SrLaInSeS3 (space group Pmc2_1) by derived from HSE06, and from the study of doping limits (r2SCAN+rVV10, against HSE06's band edges) -> energy difference between the n-type and p-type doping limits 0.62 eV
ZrCuH (space group P4/nmm) by DFT (r2SCAN) -> rigidity modulus 59 GPa, modulus of elasticity 155 GPa